First-principles data

formula & symmetry & theory & remark & result \\
\hline
trigonal SnS2 (0001) on InSe (0001) [P-6m2] & - & r²SCAN+rVV10 with HSE06 band edges & - & valence band lineup (film measured from the substrate) -1.48 eV; conduction band lineup (film measured from the substrate) -0.301 eV \\
I4/mmm TiAl3(101) on P42/mnm SnO2(101) & - & r²SCAN+rVV10 with HSE06 band edges & this method failed a lab check: a barrier's change between two metals on one substrate & Schottky barrier Φn -0.241 eV; Schottky barrier Φp 3.09 eV \\
Si (111) contacted by Cd & - & DFT (r2SCAN) & - & specific interface energy γi 0.781 J/m^2 \\
Cd2In3Sn3O12 & R3 & DFT (r2SCAN) & - & shear modulus 57 GPa; elastic modulus (E) 153 GPa \\
Pd (001) in contact with Sr2TiO4 (001) & - & r²SCAN+rVV10 with HSE06 band edges & - & Schottky barrier Φn 1.29 eV \\
cubic ScPtSb (110) on SiC (100) [F-43m], lattice match 2 & - & r²SCAN+rVV10 with HSE06 band edges & - & valence band lineup (film measured from the substrate) 1.51 eV; conduction band lineup (film measured from the substrate) 0.0628 eV \\
tetragonal MgF2 (100) on rhombohedral AlF3 (01-12) & - & r²SCAN+rVV10 with HSE06 band edges & - & valence band lineup (film measured from the substrate) -0.256 eV; conduction band lineup (film measured from the substrate) -1.37 eV \\
cubic Al (111)/orthorhombic Ca3VN3 (010) junction & - & r²SCAN+rVV10 & this method failed a lab check: work of separation & ideal work of separation (W_sep) 1.28 J/m^2 \\
Sc (0001) in contact with LaScO3 (100) & - & r²SCAN+rVV10 with HSE06 band edges & - & Schottky barrier Φn 1.08 eV \\
cubic ZnS (110)/tetragonal AgAlTe2 (101) junction & - & r²SCAN+rVV10 & - & ideal work of separation (W_sep) 0.281 J/m^2; shortest nearest-neighbor distance across the interface 2.32 Å; interfacial dipole shift 0.0768 eV \\
Cr (110) in contact with MgF2 (101) & - & r²SCAN+rVV10 with HSE06 band edges & - & Schottky barrier Φn 2.85 eV \\
trigonal SnS2 (0001) on cubic SnF3 (111) & - & r²SCAN+rVV10 with HSE06 band edges & - & valence band lineup (film measured from the substrate) 0.165 eV; conduction band lineup (film measured from the substrate) -1.52 eV \\
cubic HoRh (110)/cubic GaSb (110) junction & - & r²SCAN+rVV10 & this method failed a lab check: work of separation & ideal work of separation (W_sep) 2.18 J/m^2 \\
Fm-3m LiBr(100) on P213 FeSi(100) & - & r²SCAN+rVV10 & - & ideal work of separation (W_sep) 0.598 J/m^2; shortest nearest-neighbor distance across the interface 2.47 Å; interfacial dipole shift -0.807 eV \\
YRe4Si2 & Cmmm & DFT (r2SCAN) & - & enthalpy of formation -0.48 eV atom⁻¹ \\
InGaAs2 (110) contacted by NbSi2 & - & DFT (r2SCAN) & - & specific interface energy γi 1.50 J/m^2 \\
PbW on amorphous Al2O3 & - & DFT (r2SCAN) & a learned potential made the glass; this method failed a lab check: effective work function on HfO₂ & effective workfunction Φ_eff 4.14 eV \\
cubic KMgF3 (100) on cubic MgAl2O4 (100) & - & r²SCAN+rVV10 with HSE06 band edges & - & valence band lineup (film measured from the substrate) -1.09 eV; conduction band lineup (film measured from the substrate) 1.43 eV \\
orthorhombic MoO3 (100) on cubic TlBr (110) & - & r²SCAN+rVV10 with HSE06 band edges & - & valence band lineup (film measured from the substrate) -3.16 eV; conduction band lineup (film measured from the substrate) -1.81 eV \\
hexagonal Cd (0001)/cubic C (111) junction & - & r²SCAN+rVV10 & this method failed a lab check: work of separation & ideal work of separation (W_sep) 0.731 J/m^2 \\
orthorhombic SrSnO3 (010)/tetragonal Ba3TiS5 (001) junction & - & r²SCAN+rVV10 & - & ideal work of separation (W_sep) 1.28 J/m^2; shortest nearest-neighbor distance across the interface 2.32 Å; interfacial dipole shift 0.625 eV \\
hexagonal La (0001)/hexagonal Hf (0001) junction & - & r²SCAN+rVV10 & - & ideal work of separation (W_sep) 2.52 J/m^2; shortest nearest-neighbor distance across the interface 3.18 Å; CPD -1.17 eV \\
hexagonal Mg (0001)/tetragonal NbPd3 (112) junction & - & r²SCAN+rVV10 & - & ideal work of separation (W_sep) 2.70 J/m^2; shortest nearest-neighbor distance across the interface 2.51 Å; CPD -1.05 eV \\
cubic ScNi2 (100)/tetragonal ZnF2 (100) junction & - & r²SCAN+rVV10 & this method failed a lab check: work of separation & ideal work of separation (W_sep) 2.92 J/m^2 \\